DFT results

Ca2TiMoO6 (space group P4/mmm), on the lattice of Ca2TiMnO6 by PBEsol => average nearest-neighbor distance ⟨d_NN⟩ 2.020 Å, mean distance d_avg of the 6 nearest atoms from the Mo site 1.899 Å
NbWS4, two-dimensional crystal by PBEsol => average nearest-neighbor distance ⟨d_NN⟩ 2.411 Å, height difference Δz between the highest and lowest atoms 3.129 Å, lattice constant a 3.234 Å, b-axis lattice constant 5.611 Å, mean distance d_avg of the 3 nearest atoms from the S site 2.427 Å
BaFCl (space group P4/nmm), on the lattice of BaFBr by PBE => average nearest-neighbor distance ⟨d_NN⟩ 2.951 Å, mean distance d_avg of the 9 nearest atoms from the Cl site 3.446 Å
hafnium germanate (HfGeO4) (space group Cmmm, No. 65), +1.8% shear strain between [001] and [100] by PBEsol => average nearest-neighbor distance ⟨d_NN⟩ 1.941 Å, shortest O–X distance (X in the first shell) 1.897 Å, longest O bond length in the first coordination shell 2.100 Å